Computed values

tetragonal CoLuGe₃ in I4mm; HSE06; formation energy from the elements: -0.3 eV/atom
orthorhombic MoNbSi in Pnma; PET-OMat-S (machine-learned potential); formation energy from the elements: -0.5 eV/atom
orthorhombic ZrHf₃As₄O₂ in Amm2; MACE-MPA-0 (machine-learned potential); formation energy from the elements: -1.4 eV/atom
ZrTaGaC in P3m1; vdW-DF-cx (remark: doubtful: it includes the strain energy of another functional's geometry); formation energy from the elements: -0.7 eV/atom